Simulation summary

Q: What does r²SCAN give for an O atom (bonded to 3 In and 1 Ga; 3.23 Å from the defect) at an O vacancy holding two H (charge 0; as two H on metals; the missing O was bonded to 2 In and 1 Ga; nearest metals Ga at 1.9 Å, In at 2.0 Å, In at 2.1 Å, In at 3.4 Å and In at 3.8 Å) in amorphous In-Ga oxide (In:Ga = 2:1) (remark: such values missed their lab check; a learned potential made the glass; the structure isn't a minimum in HSE06; includes a lasting rearrangement of the glass)?
A: The quadrupole coupling C_Q of ¹⁷O is 1.42 MHz and the field-gradient asymmetry η is 0.42.

Task: estimate the r²SCAN result for 4H-SiC (P63mc) with S on 6.25% of the Si sites (3.0×10²¹ cm⁻³) (periodic array of neutral dopants, site beside 4 C (quasi-cubic), at the undoped r2SCAN lattice, site symmetry m, no spin-orbit coupling) (remark: not checked against measurements).
Answer: shift of the valence band edge on doping (aligned at the host's cores) 0.015 eV, spectral weight kept by the valence band edge 82 %, share of the valence band edge on S 3.6 %, shift of the conduction band edge on doping (aligned at the host's cores) -0.048 eV, spectral weight kept by the conduction band edge 88 % and share of the conduction band edge on S 10 %

Task: estimate the r²SCAN result for an oxygen vacancy paired with silicon replacing hafnium (V_O–Si_Hf) in monoclinic HfO2 in P21/c (at the O site with 3 Hf neighbors (average distance 2.08 Å), spin moment 0 μB in the 0 charge state and 1 μB in the -1 charge state) (remark: such values missed their lab check).
Answer: relaxation energy (charge 0, from the geometry of charge -1) 1.08 eV

Task: estimate the rev-vdW-DF2 result for Zr(MeCp)2(CH3) adsorbed on Si-terminated ZrSi2(021) (axes c < a < b) (remark: this method missed its lab check).
Answer: formation energy (against Zr(s), CH4(g) and H2(g)) 9.67 eV

Task: estimate the rev-vdW-DF2 result for an ordered monolayer of the thiol C11H24S (R-SH → RS* + ½ H2, R = undecyl) on pristine NiAl(110) (molecular coverage 3.46 nm⁻², 2 per periodic cell) (remark: this kind of calculation missed its lab check; such tilts were far too large).
Answer: mean tilt of the tails from the surface normal 52 degrees

Task: estimate the HSE06-D3(BJ)//r2SCAN+rVV10 result for the reaction AsH2C(CH3)3(g) → AsHC(CH3)3* + H* (dissociative adsorption) at two neighbouring top atoms (bare Si and bare Si) on otherwise hydrogen-terminated Si(111) surface (1.15 nm² surface cell) (remark: r2SCAN+rVV10 missed its lab check on barriers).
Answer: activation barrier (from the adsorbed state) 0.06 eV, transition-state energy (relative to the separated reactants) -1.40 eV and reverse barrier 1.51 eV

Task: estimate the harmonic transition-state theory on r2SCAN+rVV10//rev-vdW-DF2 result for the elementary step CF3CHO* → CF3CO* + H* on I-covered Ir(111) with 2.9 preadsorbed I atoms per nm² (surface cell area 1.03 nm²) (remark: the same calculation in rev-vdW-DF2 missed its lab check on clean surfaces' barriers; any barrier to entering the layer is left out; only an estimate, as no saddle converged).
Answer: log10 of the reaction probability per collision from the gas (300 °C, if the layer doesn't block it) 0.0

Q: What does HSE give for hafnium replacing gallium (Hf_Ga) in zinc-blende GaAs in F-43m (charge-state-specific ground-state geometry)?
A: The change in formation energy at a hydrostatic volume change of -1.5% (charge 0) is 86 meV, the change in formation energy at -2% biaxial strain in the (001) plane in the most favourable orientation (charge 0) is 55 meV and the change in formation energy at -1% strain under uniaxial stress along [110] in the most favourable orientation (charge 0) is 14 meV.

Q: What does G0W0@ωB97X-D3(BJ)//ωB97X-D3(BJ) give for gaseous IrF3Cl (name: chlorotrifluoroiridium) (remark: not checked against measurements)?
A: The binding energy of occupied level 19 (counted from the highest, with levels of like energy grouped) is 17.8 eV, the binding energy of occupied level 20 (counted from the highest, with levels of like energy grouped) is 18.5 eV, the binding energy of occupied level 21 (counted from the highest, with levels of like energy grouped) is 18.6 eV, the binding energy of occupied level 22 (counted from the highest, with levels of like energy grouped) is 19.1 eV, the binding energy of occupied level 23 (counted from the highest, with levels of like energy grouped) is 26.4 eV and the binding energy of occupied level 24 (counted from the highest, with levels of like energy grouped) is 36.4 eV.

Q: What does GGA-PBEsol give for the band of the antisymmetric P-H stretch of PH2 bonded to Ge (one mode per cell) at the reacting site after the step PH3(g) → PH2* + H* (at the two atoms of one dimer (bare Ge and bare Ge)) on bare germanium (001) surface with a 2×1 reconstruction (cell area 2.6 nm²) (remark: the product may have lower forms)?
A: The harmonic wavenumber is 2286 cm-1.

Q: What does PBEsol on HSE06 geometries give for hafnium replacing aluminum paired with fluorine replacing oxygen (Hf_Al–F_O) in sapphire (Al2O3) (charge -1, spin 1/2, about C1 symmetry, nucleus: O with 3 Al at 1.82 to 1.99 Å and 1 Hf at 2.12 Å, 2.12 Å from the atom with the most spin)?
A: The isotropic ¹⁷O hyperfine coupling a is -8.21 MHz, the axial ¹⁷O hyperfine coupling b (A∥ = a + 2b) is -6.50 MHz, the quadrupole coupling eQVzz/h of ¹⁷O is 2.62 MHz and the net spin on the atom (in its Voronoi cell) is 0.055 electrons.

Q: What does transition-state theory on r2SCAN+rVV10 give for the ligand transfer F* + BCl3 → Cl* + BFCl2, which hands Cl to a top Hf atom (originally bonded to 6 F) on amorphous-phase HfOF2 (1.39 nm² surface cell) (remark: this method missed its lab check on barriers; a lower path may exist; one site of one small amorphous model; the barrier may be largely the molecule's release from another site)?
A: The log10 of the rate of crossing the barrier in s⁻¹ (from the gas at 1 Torr, per free site, 150 °C) is 2.1, the log10 of the rate of crossing the barrier in s⁻¹ (from the gas at 1 Torr, per free site, 250 °C) is 1.9, the log10 of the rate of crossing the barrier in s⁻¹ (from the gas at 1 Torr, per free site, 350 °C) is 1.8, the log10 of the rate constant of crossing the barrier in s⁻¹ (from the adsorbed state, 150 °C) is 6.4, the log10 of the rate constant of crossing the barrier in s⁻¹ (from the adsorbed state, 250 °C) is 7.6 and the log10 of the rate constant of crossing the barrier in s⁻¹ (from the adsorbed state, 350 °C) is 8.4.